Within MACE-MPA-0 (machine-learned potential), Al3Ga4As7 (space group R3) is found to have a V/N of 23.5 Å³ per atom.
Within PET-OMat-S (machine-learned potential), V2CuO6 (space group P-1) ((001) in-plane biaxial strain of -1.6%) is found to have a V/N of 13.4 Å³ per atom.
ZnPd5 (space group P4/mmm) was studied in r2SCAN, where its V/N equals 14.7 Å³ per atom.
FeCoSn4 (space group I422) was studied in r2SCAN (remark: doubtful), where its V/N equals 19.0 Å³ per atom.
Ti6MoNb (space group P4/mmm) was studied in r2SCAN+rVV10, where its V/N equals 16.8 Å³ per atom.
Within optB88-vdW, WGe2 (space group I4/mmm) ((110) in-plane biaxial strain of -1.2%) is found to have a V/N of 15.6 Å³ per atom.
Ga2Hg2Sr (space group P4/nmm) was studied in MACE-MPA-0 (machine-learned potential), where its V/N equals 24.8 Å³ per atom.
Within WC, LaO2 (space group P4_2/mnm) is found to have a V/N of 16.2 Å³ per atom.
Within r2SCAN+D3(BJ), PtSSe (space group P3m1) (at a pressure of 6 GPa) is found to have a V/N of 17.5 Å³ per atom.
Within PBEsol, Ni5Si (space group P-62m) (uniaxial strain ∥ [11-20]: +1.5%) is found to have a V/N of 10.4 Å³ per atom.
Within HSE06, V2GaC (space group P63/mmc) (-1% biaxial strain in the (0001) plane) is found to have a V/N of 11.4 Å³ per atom.
Pd6MnAl (space group P4/mmm) was studied in OFR2, where its V/N equals 14.3 Å³ per atom.